Computed values

Task: estimate the rev-vdW-DF2 result for the band of the symmetric Hf-O stretch of O bonded to Hf and Zr (mixed with the Zr-O stretch of O bonded to Hf and Zr; antisymmetric Zr-O stretch of O bonded to Hf and three Zr; one mode per cell) at the reacting site after the step O-H* + O-HfCl3* → (O)2HfCl2* + HCl (earlier: HfCl4 binds at O-H and loses Cl as HCl) on hydroxylated m-ZrO₂(-111) surface at a bridging OH coverage of 4.5 nm⁻² (1.3 nm² per periodic cell) (remark: the product may have lower forms).
Answer: average interatomic distance in the bonds that stretch 1.998 Å

Q: What does GGA-PBEsol give for the band of the antisymmetric Si-C stretch of CH3 bonded to Si (mixed with the rock of CH3 bonded to Si; 2 modes per cell) at the reacting site after the step SiMe3(NMe2) → SiMe3* + NMe2* on bare Si(100), with buckled dimers (p(2×2)) (1.2 nm² cell) (remark: the product may have lower forms)?
A: The average interatomic distance in the bonds that stretch is 1.879 Å.

Q: What does GGA-PBEsol give for the band of the symmetric N-C stretch of CH3 bonded to N (2 modes per cell) at the reacting site after the step N-H* + HfCp(NMe2)3 → N-Hf(C5H5)(NMe2)2* + HNMe2 on (0001) surface of β-Si₃N₄ bearing 6.0 NH₂ and 6.0 NH per square nanometer (1.5 nm² per periodic cell) (remark: the product may have lower forms)?
A: The average interatomic distance in the bonds that stretch is 1.448 Å.

Task: estimate the r²SCAN+rVV10 result for the band of the symmetric C-H stretch of CH3 bonded to Al (one mode per cell) at the reacting site after the step O-H* + O-AlMe2* → (O)2AlMe* + CH4 (earlier: AlMe3 monomer binds at O-H and loses Me as CH4) on amorphous InGaZnO4 with 6.9 OH per nm² (1.2 nm² cell) (remark: one small patch, and a learned potential made the glass; the product may have lower forms).
Answer: average interatomic distance in the bonds that stretch 1.095 Å

Task: estimate the GGA-PBEsol result for the band of the Mo-O stretch of O bonded to Mo and Si (mixed with the Si-O stretch of O bonded to Mo and Si; bend of OH bonded to Si; one mode per cell) at the reacting site after the step O-H* + MoCl5 → O-MoCl4* + HCl on (101) surface of α-cristobalite SiO₂ with 4.9 Q³ silanols/nm² (1.6 nm² per periodic cell) (remark: the product may have lower forms).
Answer: average interatomic distance in the bonds that stretch 1.792 Å

Task: estimate the GGA-PBEsol result for the band of the O-H stretch of weakly hydrogen-bonded OH bonded to Hf (2 modes per cell) at the reacting site after the step Mo(CO)6 → Mo(CO)5* + CO on hydroxylated (-111) face of monoclinic-phase HfO₂ with singly coordinated OH at 2.3 nm⁻² and bridging OH at 2.3 nm⁻² (1.3 nm² per periodic cell) (remark: the product may have lower forms).
Answer: average interatomic distance in the bonds that stretch 0.973 Å

Task: estimate the rev-vdW-DF2 result for the band of the Mo-C stretch of CH3 bonded to In and Mo (one mode per cell) at the reacting site after the step InMe3 → InMe2* + Me* on bare Mo(110) surface (1.1 nm² per periodic cell) (remark: the product may have lower forms).
Answer: average interatomic distance in the bonds that stretch 2.232 Å

Q: What does rev-vdW-DF2 give for the band of the antisymmetric C-H stretch of CH2 bonded to two C (mixed with the symmetric C-H stretch of CH3 bonded to C; one mode per cell) at the reacting site after the step O-H* + Ru(EtCp)2 → O-Ru(EtCp)* + EtCpH on (0001)-oriented α-Al₂O₃ with a hydroxylated surface (15.3 bridging OH sites/nm²) (1.4 nm² per periodic cell) (remark: the product may have lower forms)?
A: The average interatomic distance in the bonds that stretch is 1.108 Å.

Task: estimate the r²SCAN+rVV10 result for the band of the Al-O stretch of OH bonded to Al and Hf (one mode per cell) at the reacting site after the step O-H* + Hf(NMe2)4 → O-Hf(NMe2)3* + HNMe2 on AlN(10-10) fully covered with Al–OH and N–H groups (one adsorbate per top-layer Al or N) (0.9 nm² per periodic cell) (remark: the product may have lower forms).
Answer: average interatomic distance in the bonds that stretch 1.756 Å

Task: estimate the GGA-PBEsol result for the band of the O-H stretch of weakly hydrogen-bonded OH bonded to Hf and two La (one mode per cell) at the reacting site after the step O-H* + HfCl4 → O-HfCl3* + HCl on hydroxylated hexagonal La2O3(0001), with 10.0 OH per nm² (1.2 nm² cell) (remark: one of several forms of this termination; the product may have lower forms).
Answer: average interatomic distance in the bonds that stretch 0.982 Å

Q: What does r²SCAN+rVV10 give for the band of the symmetric Mo-Cl stretch of Cl bonded to Mo (one mode per cell) at the reacting site after the step MoO2Cl2 → MoOCl2* + O* on bare Pt(111) surface (1.1 nm² per periodic cell) (remark: the product may have lower forms)?
A: The average interatomic distance in the bonds that stretch is 2.276 Å and the interatomic force constant along the bond axis, from the Cartesian Hessian is 11.7 eV/Å².

Task: estimate the r²SCAN+rVV10 result for the band of the Hf-N stretch of N bonded to two C and Hf (mixed with the N-C stretch of CH2 bonded to C and N; the lower in wavenumber of 2 such; one mode per cell) at the reacting site after the step Ge-H* + Hf(NEtMe)4 → Ge-Hf(NEtMe)3* + HNEtMe on Ge(100)-(2×1)-H phase with all dimers doubly occupied as H–Ge–Ge–H (1.3 nm² per periodic cell) (remark: the product may have lower forms).
Answer: average interatomic distance in the bonds that stretch 2.006 Å, interatomic force constant along the bond axis, from the Cartesian Hessian 19.7 eV/Å² and proportion of the band due to the named motion 41 %

Q: What does rev-vdW-DF2 give for the band of the symmetric Si-C stretch of CH3 bonded to Si (one mode per cell) at the reacting site after the step SiMe3(NMe2) → SiMe3* + NMe2* on bare Cu(110) surface (1.1 nm² per periodic cell) (remark: the product may have lower forms)?
A: The average interatomic distance in the bonds that stretch is 1.898 Å.

Q: What does GGA-PBEsol give for the band of the symmetric Hf-O stretch of O bonded to Hf and two Sn (mixed with the skeletal bend at Sn bonded to six O; one mode per cell) at the reacting site after the step HfCl4 → HfCl3* + Cl* on rutile-phase SnO₂(110), clean (1.3 nm² per periodic cell) (remark: the product may have lower forms)?
A: The average interatomic distance in the bonds that stretch is 2.034 Å.

Task: estimate the r²SCAN+rVV10 result for the band of the C-H stretch of CH bonded to two C and Ru (4 modes per cell) at the reacting site before the step C5H5* → C5H4* + H* (earlier: Cp is adsorbed alone) on bare Ru(0001) (1.0 nm² cell).
Answer: average interatomic distance in the bonds that stretch 1.085 Å and interatomic force constant along the bond axis, from the Cartesian Hessian 32.6 eV/Å²

Q: What does GGA-PBEsol give for the band of the C-C stretch of CH bonded to two C and Ru (mixed with the bend of CH bonded to two C and Ru; the higher in wavenumber of 2 such; 2 modes per cell) at the reacting site after the step RuCp2 → Ru(C5H5)* + C5H5* on bare W(110) surface (1.1 nm² per periodic cell) (remark: the product may have lower forms)?
A: The average interatomic distance in the bonds that stretch is 1.427 Å.